First-principles data

Task: estimate the r2SCAN+rVV10 result for the (20-21) surface of MoB4 (P63/mmc).
Answer: E<sub>vac</sub> − E<sub>F</sub> 5.25 eV

Task: estimate the r²SCAN result for Zn<sub>2</sub>Fe (P4/mmm).
Answer: volume 15.8 Å^3/atom

Task: estimate the r²SCAN result for MgNiGa (P4/nmm) (remark: the magnetic order is undecided).
Answer: magnetic moment per atom 0.00 μ_B/atom

Task: estimate the HSE06 result for GaMnO<sub>3</sub> (C2/m).
Answer: volume 11.1 Å^3/atom

Task: estimate the HSE06 result for RhGa<sub>8</sub>O<sub>12</sub>F<sub>3</sub> (P-3).
Answer: calculated energy band gap 3.42 eV

Task: estimate the r2SCAN+D4 result for the (10-3) surface of SbSeBr (P21/m).
Answer: surface energy 0.17 J/m²

Task: estimate the r2SCAN+rVV10 result for EuCa<sub>3</sub>Se<sub>2</sub>S<sub>2</sub> (I4/mmm) (remark: the magnetic order is undecided).
Answer: magnetic moment per atom 0.88 μ_B/atom

Task: estimate the r2SCAN+U+rVV10 result for Fe9Si12B3O40NH8 (P1).
Answer: energy of exfoliation 5.6 meV Å⁻²

Task: estimate the r²SCAN result for Pb<sub>2</sub>Pd<sub>2</sub>Mg (P-3m1).
Answer: magnetic moment per atom 0.00 μ_B/atom

Task: estimate the r²SCAN result for the Zr<sub>2</sub>LiO<sub>2</sub> (0001) surface (R-3m).
Answer: surface energy 0.63 J/m²

Q: What does r²SCAN give for the AlPd<sub>2</sub>Li (110) surface (Fm-3m)?
A: The E<sub>vac</sub> − E<sub>F</sub> is 4.17 eV.

Q: What does r²SCAN give for Al<sub>4</sub>W<sub>29</sub>TiBaGe<sub>2</sub>B<sub>32</sub> (P2/m)?
A: The volume is 11.3 Å^3/atom.

Task: estimate the r2SCAN+U result for a neutral O vacancy in BaNiO3 (R-3m).
Answer: vacancy-induced change in total magnetic moment 2 μ_B

Task: estimate the r²SCAN result for Nd<sub>28</sub>C<sub>2</sub>O<sub>41</sub> (P3) (remark: 4f moments left out).
Answer: magnetic moment per atom 0.00 μ_B/atom

Task: estimate the r²SCAN result for the In<sub>3</sub>Cu<sub>3</sub>Pd<sub>4</sub>Ni<sub>2</sub> (001) surface (P-1) (spin polarization neglected).
Answer: surface energy 1.27 J/m²

Task: estimate the r²SCAN result for Fe<sub>2</sub>Tl<sub>2</sub>O<sub>7</sub> (Fd-3m).
Answer: calculated minimum vertical gap between the valence and conduction bands 0.55 eV

Q: What does r²SCAN give for Co3NiAlSi3 (R3)?
A: The volume is 10.9 Å^3/atom.

Task: estimate the a hydrogen-like model (on r2SCAN's band mass) result for Zn at the Ga position (Zn<sub>Ga</sub>) in Ga<sub>6</sub>AuAg<sub>2</sub>Li<sub>3</sub>O<sub>12</sub> (C2/m) (remark: a hydrogen-like estimate).
Answer: dopant acceptor level above the VBM 0.06 eV and energy separation between the deepest defect level and the nearest band edge 0.06 eV

Q: What does r²SCAN give for MnRhGe (Ima2)?
A: The compression modulus is 155 GPa.

Task: estimate the r²SCAN result for ordered Cs<sub>0.5</sub>Rb<sub>0.5</sub>BaHfTaO<sub>6</sub> (Pmma).
Answer: weighted surface energy γ̄ (Wulff shape) 0.26 J/m², Wulff area fraction of the main facet family 80 %, flatness of the equilibrium crystal shape 8.06, elongation of the Wulff shape 1.02 and Wulff crystal sphericity 0.49

Q: What does PBEsol give for CoS (F-43m)?
A: The G is 18 GPa and the Young's modulus of elasticity is 51 GPa.

Q: What does r²SCAN give for V<sub>2</sub>O<sub>5</sub> (P-3m1)?
A: The magnetic moment per atom is 0.00 μ_B/atom.

Task: estimate the r²SCAN result for a neutral Sc vacancy defect (v<sub>Sc</sub>) in perovskite ScGdO<sub>3</sub>.
Answer: vacancy-induced change in total magnetic moment 1 μ_B

Task: estimate the r²SCAN result for the corundum-type Ga<sub>2</sub>O<sub>3</sub> (10-17) surface.
Answer: surface energy 1.49 J/m²

Q: What does r2SCAN+rVV10 give for ScPb<sub>5</sub>NaO<sub>12</sub> (P2<sub>1</sub>/m)?
A: The magnetic moment per atom is 0.00 μ_B/atom.

Task: estimate the HSE06 result for Lu<sub>2</sub>SCl<sub>4</sub> (P-1).
Answer: calculated energy band gap 4.62 eV

Q: What does r²SCAN give for TaSi<sub>3</sub> (C222)?
A: The calculated energy band gap is 0.00 eV.

Q: What does r2SCAN+rVV10 give for HfTi3O8 (P2/c)?
A: The formation enthalpy is -3.50 eV per atom.

Task: estimate the r2SCAN+U result for Na3Dy4Cu24AuO32 (Im-3).
Answer: G 51 GPa and Young's modulus of elasticity 139 GPa

Task: estimate the DD-r2SCANH with spin-orbit coupling result for GeSi8C9 (P3m1).
Answer: offset of the lowest direct gap above the band gap computed with DD-r²SCANH 1.74 eV

Task: estimate the r2SCAN+rVV10 result for ZnBeS2 (Pmc21).
Answer: volume 16.7 Å^3/atom

Task: estimate the r2SCAN+rVV10 result for In<sub>2</sub>CuPSe<sub>2</sub> (I-4m2).
Answer: formation enthalpy -0.47 eV per atom